PET-OMat-S (machine-learned potential) gives orthorhombic IrMnRhV [Pmmm] (remark: without LO-TO splitting) a highest Γ-point phonon frequency of 238 1/cm. GW (G0W0@r²SCAN) gives monoclinic C₁₀H₈N₂S₂ [P2₁/c] a calculated smallest direct gap of 5.147 eV. DFT (PBEsol) gives tetragonal Al₂CuIr₂MnZr₂ [P4̄m2] a ρ of 10.26 g/cm³, an average nearest-neighbor distance of 2.677 Å, a cell parameter a of 4.372 Å, a unit-cell edge length c of 6.262 Å and an average of the 8 shortest interatomic distances from the Cu site of 2.707 Å. hybrid DFT (HSE06) gives tetragonal Br₂Cl₄Rb₂Te [I4/mmm] a CBM effective mass of 0.56 m_0. PET-MAD-S 1.6+D3(BJ) (machine-learned potential) predicts that rhombohedral Li₇O₆Ta [R3] ((101̄0) biaxial strain, ε = +1%) has an energy relative to the unstrained structure of 1.209 meV atom⁻¹ and a mean in-plane stress (negative in compression) of 2.073 GPa. PBEsol+D3(BJ) gives hexagonal AgC₂Li [P6̄m2] a B_0 of 51 GPa. DFT (r2SCAN) gives ZrV2Ti3Ge2Si [Amm2] (remark: doubtful: the average over energy may be far from the value at the Fermi level itself, and can even change the other way) an electronic density of states near the Fermi level (within about 0.2 eV) of 0.422 states/eV per atom. rSCAN predicts that monoclinic As₂Ga₃N₂Sb [Pm] has a calculated bandgap energy of 0.00 eV. hybrid DFT (HSE06) gives orthorhombic Ga₂GeIn₂S₆Sn [Amm2] a calculated bandgap energy of 0.00 eV. BLYP gives RuP4 [C2221] (on the lattice of FeP4) a directionally averaged hole effective mass (harmonic mean) of 0.382 m_0. TASK predicts that cubic silicon(IV) bromide [I4̄3m] has a calculated bandgap energy of 5.91 eV. r²SCAN+D3(BJ) gives monoclinic As₂Te₅ [C2/m] (remark: doubtful: it includes the strain energy of another functional's geometry) a formation enthalpy of 0.06 eV/atom. DFT (r2SCAN) gives MgRuAl [Amm2] (on the lattice of MgRuGa) an average nearest-neighbor distance of 2.610 Å and an average of the 10 shortest interatomic distances from the Al site of 2.715 Å. DFT-LDA gives monoclinic C₁₄H₂₄N₂NiO₁₅P₄ [C2/c] a magnetization M of 0.03 μB per atom. BEEF-vdW gives SiSe [F-43m] an atomic volume of 29.5 Å³ per atom. hybrid DFT (HSE06) predicts that MgHgSi2As4 [C2] has a calculated bandgap energy of 1.52 eV.